{"compound": "monoclinic HfO2", "system": "oxygen-site vacancy adjacent to a sulfur-for-oxygen substitution, charge -2, on the O site with 3 Hf at 2.04 to 2.14 Å", "method": "r2SCAN", "Bader charge of Hf (one atom 1.8 Å from the defect's centre) [e]": 2.16, "Bader charge of O (one atom 2.5 Å from the defect's centre) [e]": -1.31, "Bader charge of Hf (one atom 2.5 Å from the defect's centre) [e]": 2.23, "Bader charge of Hf (one atom 2.6 Å from the defect's centre, the lower in value of 2 sorts there) [e]": 2.23, "Bader charge of Hf (one atom 2.6 Å from the defect's centre, the higher in value of 2 sorts there) [e]": 2.45, "Bader charge of O (one atom 2.7 Å from the defect's centre) [e]": -1.33}
{"compound": "HfZrO4", "space_group": "Pc, No. 7", "system": "silicon-for-hafnium substitution adjacent to a carbon-for-oxygen substitution, polar orthorhombic phase, Hf and Zr in alternate (001) planes, charge +2, on the O site with 2 Hf at 2.12 to 2.24 Å and 2 Zr at 2.15 to 2.26 Å", "method": "r2SCAN", "Bader charge of Hf (one atom 3.0 Å from the defect's centre) [e]": 2.62, "Bader charge of Zr (one atom 3.3 Å from the defect's centre) [e]": 2.65, "Bader charge of O (one atom 3.3 Å from the defect's centre) [e]": -1.36, "Bader charge of O (one atom 3.4 Å from the defect's centre) [e]": -1.34, "Bader charge of O (one atom 3.5 Å from the defect's centre) [e]": -1.35, "Bader charge of Zr (one atom 3.5 Å from the defect's centre) [e]": 2.67}